First-principles data

Task: estimate the LAK ΔSCF on r2SCAN geometries result for an O atom (neighbours Ga at 1.83 Å (which has 4 O), Ga at 1.87 Å (4 O), Ga at 2.02 Å (6 O); 3.39 Å from the defect) at an O vacancy (charge +2; the missing O was bonded to 1 In and 2 Ga; nearest metals Ga at 2.6 Å, In at 2.7 Å, Ga at 3.1 Å, Ga at 3.3 Å and Zn at 3.4 Å) in amorphous In-Ga-Zn oxide (In:Ga:Zn = 1:4:1) (remark: not checked against measurements; a learned potential made the glass; includes a lasting rearrangement of the glass; without the cell's charged background, about 0.2 eV higher per unit of positive charge).
Answer: ΔBE(O 1s) relative to the O mean in the defect-free film 0.16 eV

Q: What does r2SCAN ΔSCF give for an O atom (neighbours Ga at 1.86 Å (which has 4 O), Zn at 1.96 Å (4 O), In at 2.15 Å (5 O), Zn at 2.29 Å (4 O); 2.83 Å from the defect) at an O vacancy (charge +2; the missing O was bonded to 1 In, 1 Ga and 2 Zn; nearest metals In at 2.2 Å, Zn at 2.6 Å, Zn at 2.8 Å, Ga at 2.9 Å and Zn at 3.0 Å) in amorphous multicomponent oxide with In, Ga and Zn cations in a mole ratio of 5:1:6 (remark: not checked against measurements; a learned potential made the glass; the structure isn't a minimum in HSE06; without the cell's charged background, about 0.2 eV higher per unit of positive charge)?
A: The ΔBE(O 1s) relative to the O mean in the defect-free film is 0.73 eV.

Q: What does r2SCAN ΔSCF give for an O atom (of a hydroxyl; neighbours Ga at 1.96 Å (which has 4 O), In at 2.23 Å (5 O), Zn at 2.25 Å (4 O); H at 0.969 Å; 0.97 Å from the defect) at interstitial H (charge -1; as a hydroxyl; nearest metals Ga at 2.4 Å, Zn at 2.6 Å, In at 2.6 Å, Ga at 3.0 Å and Ga at 3.1 Å) in a-InGaZnO4 (low density, 4.75 g/cc) (remark: a learned potential made the glass; metals trap two of the electrons, and in HSE06 such forms are almost never as stable as charge +1; includes a lasting rearrangement of the glass; without the cell's charged background, about 0.2 eV higher per unit of positive charge)?
A: The ΔBE(O 1s) relative to the O mean in the defect-free film is 1.86 eV.

Task: estimate the PBEsol ΔSCF on r2SCAN geometries result for P(Hf) in monoclinic hafnium(IV) oxide (P21/c, no. 14) (charge +1, atom: O with 1 P at 1.56 Å and 2 Hf at 2.26 to 2.27 Å, 1.6 Å from the defect) (remark: such values missed their lab check).
Answer: O 1s core-level shift relative to the same site in the perfect crystal 2.10 eV and O 1s BE shift referenced to the mean over O sites in the pristine host 1.86 eV

Task: estimate the r2SCAN ΔSCF result for N on O's site next to interstitial H in Cu2O (Pn-3m) (charge 0, atom: O with 4 Cu at 1.83 to 1.87 Å, 3.3 Å from the defect) (remark: such values missed their lab check).
Answer: O 1s XPS chemical shift relative to the defect-free host -0.13 eV, initial-state contribution to the O 1s core-level shift relative to the perfect crystal -0.10 eV and screening contribution to the O 1s binding-energy shift with respect to the pristine crystal -0.03 eV

Task: estimate the r2SCAN ΔSCF on HSE06+D3(BJ) geometries result for an O atom (bonded to 2 Hf at 1.93 to 1.99 Å with an angle of 109°; 0.0 Å from the defect's centre; 1.5 Å into the amorphous HfO2 from the interface) at an O dangling bond (backed by two Hf) (charge -1; 1.5 Å into the amorphous HfO2 from the interface) in a stack of amorphous HfO2 on monolayer WSe2 (remark: atoms' shifts narrowly missed their lab check; one small model of the interface).
Answer: O 1s CLS vs. mean BE inside defect-free a-HfO2 -1.19 eV

Task: estimate the HSE06 ΔSCF on r2SCAN+rVV10 geometries result for an O atom (in O4Ru; bonded to Ru; accepting an H bond from O; one of 2 alike) of reacted RuO4 (turned into CH3O4Ru (with CH3 from the slab, on Si)) on α-cristobalite SiO2(101) with 2.4 OSiMe3 and 2.4 OH per nm² (coverage 0.61 per nm²) (remark: not checked against measurements; one of several forms of this termination; other products may be lower; less sure, as electrons probably drifted into a level that the hole pulls down).
Answer: O 1s core-level shift with respect to Ru-bound O in gaseous RuO4 -2.38 eV

Q: What does r2SCAN ΔSCF give for Au on Sn's site in rutile SnO2 (P42/mnm) (charge +1, atom: O with 1 Au at 2.02 Å and 2 Sn at 2.09 to 2.11 Å, 2.0 Å from the defect) (remark: such values missed their lab check)?
A: The O 1s XPS chemical shift relative to the defect-free host is 0.66 eV, the initial-state contribution to the O 1s core-level shift relative to the perfect crystal is 1.18 eV and the screening contribution to the O 1s binding-energy shift with respect to the pristine crystal is -0.52 eV.

Q: What does PBEsol ΔSCF on r2SCAN+rVV10 geometries give for a surface O atom (bonded to 4 La; 1.1 Å below the adsorbate-free surface's top heavy atom) beside reacted acetic acid (split into C2H3O2 (on La) and H (on O)) on bare hexagonal La2O3(0001) (coverage 0.83 per nm²) (remark: its lab check passed, but had no case like this; the substrate's O line converged slowly; other products may be lower; a little less sure, as it converged slowly)?
A: The O 1s chemical shift referenced to the substrate's own O 1s line is -0.20 eV.

Q: What does HSE06 ΔSCF on r2SCAN geometries give for Si(Hf)-O(i) in hafnium zirconate (Pc, no. 7) (polar orthorhombic phase, Hf and Zr in alternate (001) planes, charge 0, atom: O with 1 O at 1.44 Å, 1 Hf at 2.15 Å and 1 Zr at 2.17 Å, bonded to the defect's own O) (remark: such values missed their lab check)?
A: The O 1s core-level shift relative to the same site in the perfect crystal is 2.18 eV and the O 1s BE shift referenced to the mean over O sites in the pristine host is 1.94 eV.

Task: estimate the r2SCAN ΔSCF result for H(i)-H(i) in alpha-aluminum(III) oxide (R-3c, no. 167) (charge 0, atom: O with 4 Al at 1.87 to 2.01 Å, 1.8 Å from the defect) (remark: such values missed their lab check).
Answer: O 1s XPS chemical shift relative to the defect-free host -0.07 eV, initial-state contribution to the O 1s core-level shift relative to the perfect crystal 0.06 eV and screening contribution to the O 1s binding-energy shift with respect to the pristine crystal -0.13 eV

Q: What does r2SCAN ΔSCF on r2SCAN+rVV10 geometries give for an O atom (bonded to H and C, and to Zr of the surface; donating an H bond to O) of intact adsorbed MeOH on hydroxylated m-ZrO2(-111) at a bridging OH coverage of 4.5 nm⁻² (coverage 0.75 per nm²) (remark: not checked against measurements; a bond of the surface opens)?
A: The ΔBE(O 1s) vs. O bonded to H and C in MeOH(g) is -1.75 eV, the initial-state part of the O 1s shift (relative to O bonded to H and C in gaseous MeOH) is 0.66 eV and the final-state (screening) part of the O 1s shift (relative to O bonded to H and C in gaseous MeOH) is -2.41 eV.

Task: estimate the HSE06 ΔSCF on HSE06+D3(BJ) geometries result for the mean line of the regular O atoms inside the amorphous Al2O3 in a stack of Al2O3 (amorphous) on (001) SnO (remark: one small model of the interface; includes this model's interface dipole).
Answer: O 1s core-level shift with respect to the mean binding energy in the SnO interior 1.42 eV

Task: estimate the r2SCAN ΔSCF on HSE06 geometries result for an O atom (bonded to 1 Ga at 1.89 Å, 2 Zn at 2.05 to 2.06 Å and 1 In at 2.29 Å; 2.5 Å from the defect's centre; 5.7 Å into the amorphous InGaZnO4 from the interface) at an O vacancy (charge 0; 6.4 Å into the amorphous InGaZnO4 from the interface) in a stack of amorphous InGaZnO4 capped with amorphous Al2O3 (remark: atoms' shifts narrowly missed their lab check; one small model of the interface).
Answer: O 1s CLS vs. mean BE inside defect-free a-InGaZnO4 0.06 eV

Q: What does r2SCAN ΔSCF on HSE06+D3(BJ) geometries give for an O atom (bonded to 1 Si at 1.54 Å; 0.0 Å from the defect's centre; 0.7 Å into the amorphous SiO2 from the interface) at an O dangling bond (backed by one Si) (charge -1; 0.7 Å into the amorphous SiO2 from the interface) in a stack of a-SiO2 on monolayer MoS2 (remark: atoms' shifts narrowly missed their lab check; one small model of the interface)?
A: The change in the same atom's O 1s binding energy on introducing the defect is -4.75 eV.

Task: estimate the HSE06 ΔSCF on r2SCAN+rVV10 geometries result for an O atom (in O2S; bonded to S, and to Si of the surface) of reacted SO2 (inserted into a surface Si-Si bond) on Cl-terminated Si(100)-(2×1) (one Cl per dimer atom) (coverage 0.85 per nm²) (remark: not checked against measurements; other products may be lower).
Answer: O 1s core-level shift with respect to S-bound O in gaseous SO2 -2.39 eV

Q: What does LAK ΔSCF on r2SCAN geometries give for an O atom (bonded to 2 Zr at 2.02 to 2.04 Å and 1 W at 2.17 Å; 2.7 Å from the defect's centre; 2.1 Å into the orthorhombic Hf0.5Zr0.5O2 from the electrode's outer plane that the polarization points towards) at Cl on O's site (1.5 Å into the orthorhombic Hf0.5Zr0.5O2 from the electrode's outer plane that the polarization points towards) in a stack of orthorhombic Hf0.5Zr0.5O2 between W(001) electrodes with 6.0 more O per nm² (remark: atoms' shifts narrowly missed their lab check; one small model of the interface; the stack has a lower, rebuilt form; includes a wider rearrangement of the stack)?
A: The change in the same atom's O 1s binding energy on introducing the defect is 0.44 eV.

Task: estimate the r2SCAN ΔSCF result for an O atom (neighbours Zn at 1.91 Å (which has 4 O), Zn at 1.94 Å (4 O), Zn at 1.97 Å (4 O), Zn at 2.01 Å (4 O)) in a-InZnO (In:Zn = 1:2) (defect-free, quenched sample 2) (remark: not checked against measurements; a learned potential made the glass).
Answer: ΔBE(O 1s) relative to the O mean in the defect-free film 0.28 eV

Q: What does PBEsol ΔSCF on r2SCAN+rVV10 geometries give for an O atom (bonded to Mo, and to Rh of the surface; one of 2 alike) of intact adsorbed MoO2Cl2 on bare Rh(111) (coverage 1.01 per nm²) (remark: not checked against measurements; at best metastable, as a reacted form is lower)?
A: The chemical shift of the oxygen 1s binding energy relative to oxygen bonded to molybdenum in MoO2Cl2 vapour, corrected by adding the work function of the adsorbate-free surface is -3.05 eV.

Q: What does HSE06 ΔSCF give for an O atom (bonded to 1 Si at 1.60 Å and 1 Al at 1.80 Å with an angle of 141°; 0.7 Å into the amorphous HfO2 from the SiO2/HfO2 interface nearest the channel's upper face) in a stack of HfO2/SiO2/Si(001) stack with Al doping in the dielectric (remark: atoms' shifts narrowly missed their lab check; one small model of the interface; includes this model's interface dipole)?
A: The O 1s CLS (ref. mean BE inside a-SiO2 on the upper channel surface) is -0.52 eV.

Q: What does PBEsol ΔSCF on r2SCAN geometries give for an O atom (bonded to 2 Si at 1.64 to 1.68 Å and 1 Ti at 2.49 Å; 2.4 Å into the amorphous SiO2 from the electrode's outer plane) in a stack of TiN(001)/a-SiO2/TiN(001) stack with 1.7 extra O atoms per nm² (remark: atoms' shifts narrowly missed their lab check; one small model of the interface; the shift's zero is unsure by a few tenths of an eV)?
A: The O 1s peak shift toward higher binding energy from the average position in a-SiO2 at 3 to 5.5 Å from the metal surface is 0.66 eV, the initial-state contribution to the O 1s core-level shift relative to the mean line in the amorphous SiO2 at 3 to 5.5 Å from the metal is 0.91 eV and the screening contribution to the O 1s binding energy shift relative to the average at 3–5.5 Å from the metal in amorphous SiO2 is -0.25 eV.

Q: What does r2SCAN ΔSCF give for an O atom (neighbours Ga at 1.93 Å (which has 4 O), Ga at 1.96 Å (4 O), Ga at 1.99 Å (4 O), In at 2.44 Å (4 O); 2.37 Å from the defect) at an O vacancy holding two H (charge 0; as two H on metals; the missing O was bonded to 2 In and 1 Ga; nearest metals In at 1.8 Å, Ga at 1.8 Å, In at 2.3 Å, Ga at 3.1 Å and Ga at 3.2 Å) in amorphous In-Ga-Zn oxide (In:Ga:Zn = 1:3:2) (remark: not checked against measurements; a learned potential made the glass)?
A: The ΔBE(O 1s) relative to the O mean in the defect-free film is 0.41 eV.

Task: estimate the HSE06 ΔSCF on r2SCAN geometries result for an O atom (of a hydroxyl; neighbours In at 2.24 Å (which has 5 O), In at 2.31 Å (6 O), In at 2.44 Å (5 O); H at 0.972 Å; 0.97 Å from the defect) at interstitial H (charge -1; as a hydroxyl; nearest metals In at 2.6 Å, In at 2.7 Å, In at 2.7 Å, In at 3.2 Å and In at 3.2 Å) in amorphous In2O3 (remark: a learned potential made the glass; it may ionize in a larger cell; metals trap two of the electrons, and in HSE06 such forms are almost never as stable as charge +1; includes a lasting rearrangement of the glass; without the cell's charged background, about 0.2 eV higher per unit of positive charge).
Answer: ΔBE(O 1s) relative to the O mean in the defect-free film 1.65 eV

Task: estimate the HSE06 ΔSCF on r2SCAN+rVV10 geometries result for an O atom (bonded to C) of intact adsorbed CO on bare AlN(10-10) (coverage 1.08 per nm²) (remark: not checked against measurements; less sure, as electrons probably drifted into a level that the hole pulls down).
Answer: O 1s core-level shift with respect to C-bound O in gaseous CO -3.08 eV

Task: estimate the r2SCAN ΔSCF result for an O atom (bonded to 1 Al at 1.87 Å, 2 Hf at 2.08 to 2.56 Å and 1 Ti at 2.08 Å; bonded to the added Al; 2.0 Å into the monoclinic HfO2(010) from the electrode's outer plane) at Al on N's site (2.4 Å into the monoclinic HfO2(010) from the electrode's outer plane) in a stack of TiN(001)/m-HfO2(010)/TiN(001) stack with 3.7 extra O atoms per nm² (remark: atoms' shifts narrowly missed their lab check; one small model of the interface; includes a wider rearrangement of the stack; atoms move off their sites; the shift's zero is unsure by a few tenths of an eV).
Answer: O 1s binding energy minus its mean over atoms 3 to 5.5 Å from the metal in monoclinic HfO2(010) without the defect 0.30 eV

Task: estimate the PBEsol ΔSCF on r2SCAN geometries result for S on O's site next to a vacancy of O in β-Ga2O3 (C2/m) (charge +2, on the O site with 4 Ga at 1.87 to 2.07 Å and the O site with 3 Ga at 1.84 to 1.94 Å, atom: O with 4 Ga at 1.88 to 2.06 Å, 4.6 Å from the defect) (remark: such values missed their lab check).
Answer: O 1s core-level shift relative to the same site in the perfect crystal 1.09 eV and O 1s BE shift referenced to the mean over O sites in the pristine host 0.87 eV

Task: estimate the PBEsol ΔSCF on r2SCAN+rVV10 geometries result for an O atom (in ClMoO2; bonded to Mo) of reacted MoO2Cl2 (split into ClMoO2 (on Ge and Si) and Cl (on Si)) on pristine Si0.5Ge0.5(100) with buckled dimers in a p(2×2) arrangement (coverage 0.82 per nm²) (remark: not checked against measurements; one random arrangement of the alloy; other products may be lower; less sure, as electrons probably drifted into a level that the hole pulls down).
Answer: O 1s core-level shift with respect to Mo-bound O in gaseous MoO2Cl2 -2.69 eV

Q: What does r2SCAN ΔSCF give for O(N)-P(Si) in beta-trisilicon tetranitride (P63/m, no. 176) (charge 0, on the N site with 3 Si at 1.73 Å, atom: O with 2 Si at 1.64 Å, part of the defect) (remark: such values missed their lab check)?
A: The ΔEB(O 1s) relative to O_N (q = +1) is -2.50 eV, the initial-state term of ΔEB(O 1s) (reference: O on the N site, defect charge +1) is -2.85 eV and the final-state screening term in ΔEB(O 1s) relative to O_N(q = +1) is 0.35 eV.